Computed values

crystal; symmetry; case; method; remark; result; observed
lanthanum niobium selenide LaNbSe4; No. 88; -; r2SCAN+D3(BJ); doubtful; "average electronic part of the relative permittivity 9.091; static refractive index n(0) averaged over directions 3.015"; -
GeS2; Fdd2; +1.6% uniaxial strain along [010], other dimensions held; GGA-PBEsol; -; "elastic strain energy 1.052 meV atom⁻¹; uniaxial stress (tension positive) 0.762 GPa"; -
Nb-Ru-Ir-Cu compound NbRuIrCu; No. 47; -; MACE-MPA-0 (machine-learned potential); -; lowest optical phonon frequency at Γ (imaginary shown as negative) 116.4 cm^-1; -
YSnN2; R-3m; -; HSE; -; ΔHf -0.4 eV/atom; -
barium strontium zinc sulfide Ba2SrZnS4; No. 10; -; DD-r2SCANH; -; theoretical minimum direct band gap 3.188 eV; -
yttrium lutetium sulfide YLu3S8; No. 1; -; r²SCAN; -; bulk elastic modulus 79 GPa; -
Ca2PtO4; Imma; -; HSE12; -; theoretical electronic band gap 3.3 eV; -
cobalt boride CoB; No. 194; -; r2SCAN+rVV10; -; "DOS near EF (about ±0.2 eV) 0.180 states/eV per atom; mean Fermi speed 5.545 10⁵ m/s"; -
Pt2TaSSe5; No. 156; biaxially strained by +1.6% in the (0001) plane; rVV10; -; "DOS near EF (about ±0.2 eV) 0.327 states/eV per atom; elastic strain energy 5.162 meV atom⁻¹; mean in-plane stress σ∥ (positive = tensile) 2.256 GPa"; -
wurtzite AlN; -; -; PET-OMat-S+D3(BJ) (machine-learned potential); -; "orientation-averaged phonon thermal conductivity at 300 K 317.7 W m-1 K-1; in-plane (⊥ c) lattice thermal conductivity at 300 K 322.2 W m-1 K-1; lattice thermal conductivity in the c direction at 300 K 308.6 W m-1 K-1; mean phonon thermal conductivity κph at 300 K, excluding phonon-isotope scattering 318.1 W m-1 K-1"; thermal conductivity 180 W/(m K) (substrate ceramic), thermal conductivity 170 W/(m K) (packaging material), thermal conductivity 180 W/(m K) (ceramic, sintered)
Hg7S3SeTe3; No. 160; -; r²SCAN; -; volume 30 Å³ per atom; -
B3N2Sb; No. 155; -; rev-vdW-DF2; -; "directionally averaged hole effective mass (harmonic mean) 1.564 m₀; G_Hill 29.07 GPa; VRH Young's modulus 73.70 GPa; second-order elastic constant C11 279.9 GPa; second-order elastic constant C12 58.51 GPa"; -